CrCo3 [Pm-3m], tungsten atom occupying a chromium lattice site (W_Cr), 1 in 8 by MS1 (remark: doubtful) -> near-Fermi-level density of states (DOS, window half-width ≈ 0.4 eV) 0.778 states/eV per atom, electron spin polarization in an energy window around E_F -18.79 %, net μ_spin per cell 28.79 Bohr magnetons, maximum local spin moment 2.285 Bohr magnetons
Sc2Ti2N3 [P-1] by HSE12 -> near-Fermi-level density of states (DOS, window half-width ≈ 0.4 eV) 0.261 states/eV per atom